Simulation summary

compound  system  method  remark  result
Al self-diffusion along the coherent interface of Al(111) with Ti-terminated TiN(111)  matched at 1:1 surface cells, rotated by 0°, TiN strained by -5.6% and -5.6%  RPBE  the same calculation in r2SCAN missed its lab check; an idealized interface; may depend on the cell's width; the saddle lies below the minimum in this method, so it's no true barrier  migration barrier of the Al self-interstitial (along [-101]) -0.15 eV; migration barrier of the Al self-interstitial (along [1-21]) -0.15 eV
Al self-diffusion along the Σ11 (113)[1-10] symmetric tilt grain boundary in fcc Al  -  RPBE  the same calculation in r2SCAN missed its lab check; may depend on the cell's width  migration barrier of the Al self-interstitial (along [1-10]) 0.09 eV